First-principles data

Compound	Space group	System	Method	Remark	Result
potassium gold chloride (KAuCl2)	C2/m	(100) surface, t_film = 12.2 Å	LDA	doubtful: it includes the strain energy of another functional's geometry	surface energy γ 0.11 J m-2
SrAg2Al5	Immm	Au substituting for Ag, 1 in 8	BEEF-vdW	doubtful: it includes the strain energy of another functional's geometry	substitution energy -0.96 eV
orthorhombic Mg$_2$CdSe$_2$Te	Cmc2$_1$	(100) facet, d$_{slab}$ = 19.6 Å	PBEsol+D3	-	VBM depth below vacuum 5.75 eV
tetragonal VNi	P4/nmm	Ag incorporated on the Ni sublattice (Ag$_{\mathrm{Ni}}$), site fraction 1/16	rMS-RPBEl	-	D(E) averaged from about 0.4 eV below to about 0.4 eV above E$_F$ 0.930 states/eV per atom
rhombohedral Ti$_4$NbC$_3$N$_2$	R-3m	vanadium incorporated on the Ti sublattice (site 1 of 2), site fraction 1/16	GGA-PBEsol	-	D(E) averaged from about 0.4 eV below to about 0.4 eV above E$_F$ 0.327 states/eV per atom
trigonal Mg$_2$CdHf$_3$N$_6$	P31m	-	AK13	doubtful	average electron effective mass 1.05 m0
cubic Y$_2$AuZn	Fm-3m	(110) facet, d$_{slab}$ = 5.0 Å	GGA-PBEsol	-	D(E) averaged from about 0.2 eV below to about 0.2 eV above E$_F$ 1.064 states/eV per atom
tetragonal TaCo$_4$Al$_3$	I4/mmm	-	r²SCAN	-	D(E) averaged from about 0.2 eV below to about 0.2 eV above E$_F$ 0.271 states/eV per atom; near-E$_F$ spin polarization 45.52 %; maximum spin magnetic moment on a single atom 0.761 μB
orthorhombic Ti$_5$NbAl$_6$	Immm	-	TM	-	D(E) averaged from about 0.4 eV below to about 0.4 eV above E$_F$ 0.790 states/eV per atom
rhombohedral BaSi$_2$	R-3m	-	TASK	-	D(E) averaged from about 0.4 eV below to about 0.4 eV above E$_F$ 0.225 states/eV per atom
orthorhombic K$_2$Pd$_3$Te$_4$	Fmmm	-	mTASK	-	average electron effective mass 0.65 m0
rhombohedral Ru$_3$Co$_2$Ni$_2$	R-3m	-	r²SCAN	-	D(E) averaged from about 0.2 eV below to about 0.2 eV above E$_F$ 1.218 states/eV per atom; near-E$_F$ spin polarization -14.28 %; maximum spin magnetic moment on a single atom 1.983 μB
monoclinic InGa$_4$PN$_3$Sb	Cm	-	PET-OMat-S (machine-learned potential)	-	Voigt–Reuss–Hill shear modulus 41.13 GPa; Hill-averaged Young's modulus 104.3 GPa; maximum phonon frequency at Γ (simulation cell) 589.8 1/cm; ν$_{VRH}$ 0.269; longitudinal sound speed in the polycrystalline material 4.772 km s⁻¹; polycrystalline transverse sound velocity 2.685 km s⁻¹
Sc3Zr	P-6m2	Na substituting for Zr, 1 in 9	GGA-PBEsol	-	substitution energy 1.38 eV
cubic Bi$_2$Pd	Fm-3m	-	HSE	-	D(E) averaged from about 0.4 eV below to about 0.4 eV above E$_F$ 0.334 states/eV per atom
RhPt$_2$Al$_3$	-	(110)-oriented film, ≈8 Å thick, Al → Ti substitution at the outermost Al sites	GGA-PBEsol	-	D(E) averaged from about 0.2 eV below to about 0.2 eV above E$_F$ 0.551 states/eV per atom